Simulation summary

fully oxygen-covered TiN(111), with the O adatoms extending the N sublattice and a third of them carrying H, surface Ti atom (bonded to 3 O, and to O and C of the adsorbate; 0.7 Å above the adsorbate-free surface's top heavy atom) beside intact adsorbed benzaldehyde, coverage 1.08 per nm²; PBEsol ΔSCF on r²SCAN+rVV10 geometries (remark: its lab check passed, but had no case like this; an idealized termination; its calibration, in a metal, may not carry over; a bond of the surface opens); binding energy of the Ti 2p3/2 photoemission line (zero at the Fermi level, calibrated using one measured line): 455.30 eV
TiSi2(001) (Strukturbericht C54, clean surface), surface Ti atom (bonded to H and 8 Si; level with the adsorbate-free surface's top heavy atom) beside intact adsorbed SiH2Cl2, coverage 0.64 per nm²; RPBE ΔSCF on r²SCAN+rVV10 geometries (remark: its lab check passed, but had no case like this; the thin slab distorts; the surface is metastable, as it has a lower form; its calibration, in a metal, may not carry over; at best metastable, as a reacted form is lower); binding energy of the Ti 2p3/2 photoemission line (zero at the Fermi level, calibrated using one measured line): 453.91 eV